First-principles data

Crystal, Symmetry, System, Theory, Remark, Result
Si, Fd-3m, "ordered alloy with Ge on 1 of 8 Si sites, neutral Si7Ge cell of symmetry P-43m, in shear on (111) along [11-2], other stresses relaxed", RPBE, -, Cauchy shear stress τ under 21% shear deformation 6.98 GPa; Cauchy shear stress τ under 24.5% shear deformation 7.24 GPa; Cauchy shear stress τ under 28% shear deformation 7.33 GPa; Cauchy shear stress τ under 31.5% shear deformation 7.44 GPa; Cauchy shear stress τ under 35% shear deformation 7.22 GPa
aluminium nitride (AlN), "P6₃mc, no. 186", "ordered alloy with yttrium at a site fraction x = 1/6 on the aluminum sublattice, wurtzite structure, neutral Al5YN6 cell of symmetry P31m, in shear on (10-10) along [-12-10], other stresses relaxed", PBEsol, -, Cauchy shear stress τ under 21% shear deformation 12.6 GPa; Cauchy shear stress τ under 24.5% shear deformation 12.9 GPa; Cauchy shear stress τ under 28% shear deformation 12.7 GPa; Cauchy shear stress τ under 31.5% shear deformation 11.8 GPa
rhombohedral lithium metatantalate (LiTaO₃), "R3c, no. 161", "LiNbO3-type structure, in shear on (01-12) along [01-1-1], other stresses relaxed", r2SCAN, -, Cauchy shear stress τ under 14.9% shear deformation 10.9 GPa; Cauchy shear stress τ under 15.8% shear deformation 10.8 GPa
cubic germanium (Ge), "Fd3̄m, no. 227", "in shear on (110) along [1-10], other stresses relaxed", r2SCAN, -, Cauchy shear stress τ under 21% shear deformation 6.61 GPa; Cauchy shear stress τ under 24.5% shear deformation 7.00 GPa; Cauchy shear stress τ under 28% shear deformation 7.15 GPa; Cauchy shear stress τ under 31.5% shear deformation 7.27 GPa; Cauchy shear stress τ under 35% shear deformation 7.18 GPa; Cauchy shear stress τ under 38.5% shear deformation 7.03 GPa
cubic tantalum(III) nitride (TaN), "Fm3̄m, no. 225", "in shear on (001) along [110], other stresses relaxed", r2SCAN, "in r2SCAN the structure is unstable, or nearly so, even before it's strained", Cauchy shear stress τ under 1.4% shear deformation 0.63 GPa; Cauchy shear stress τ under 3.5% shear deformation 1.67 GPa; Cauchy shear stress τ under 7% shear deformation 3.91 GPa; Cauchy shear stress τ under 10.5% shear deformation 5.72 GPa; Cauchy shear stress τ under 14% shear deformation 7.31 GPa; Cauchy shear stress τ under 15.8% shear deformation 7.64 GPa
InP, F-43m, "in shear on (111) along [11-2], other stresses relaxed", RPBE, -, Cauchy shear stress τ under 1.4% shear deformation 0.33 GPa; Cauchy shear stress τ under 3.5% shear deformation 0.81 GPa; Cauchy shear stress τ under 7% shear deformation 1.53 GPa; Cauchy shear stress τ under 10.5% shear deformation 2.16 GPa; Cauchy shear stress τ under 14% shear deformation 2.69 GPa; Cauchy shear stress τ under 17.5% shear deformation 3.13 GPa